gaseous As(NH2)(NHtBu)2, name: aminobis(tert-butylamino)arsine; ωB97M-V//ωB97X-D3(BJ); N 2p character of the vertically ionized orbital: 64 %; As 4p character of the vertically ionized orbital: 17 %; As 4s character of the vertically ionized orbital: 7 %; C 2p character of the vertically ionized orbital: 7 %; RMS radius of the vertically ionized orbital: 2.1 Å
gaseous CrO2(NMe2)2, name: bis(dimethylamido)dioxochromium; ωB97M-V//ωB97X-D3(BJ) (remark: spin-contaminated); N 2p character of the vertically ionized orbital: 72 %; H 1s character of the vertically ionized orbital: 16 %; O 2p character of the vertically ionized orbital: 7 %; RMS radius of the vertically ionized orbital: 2.1 Å
gaseous La(NHMe)3, name: tris(methylamido)lanthanum; ωB97M-V//ωB97X-D3(BJ); N 2p character of the vertically ionized orbital: 83 %; H 1s character of the vertically ionized orbital: 11 %; RMS radius of the vertically ionized orbital: 2.3 Å
gaseous Y(NCO)3, name: tris(isocyanato)yttrium; ωB97M-V//ωB97X-D3(BJ); N 2p character of the vertically ionized orbital: 62 %; O 2p character of the vertically ionized orbital: 34 %; RMS radius of the vertically ionized orbital: 3.3 Å
gaseous Y(NH2)(OEt)2, name: amidodiethoxoyttrium; ωB97M-V//ωB97X-D3(BJ); N 2p character of the vertically ionized orbital: 89 %; Y 4d character of the vertically ionized orbital: 7 %; RMS radius of the vertically ionized orbital: 1.3 Å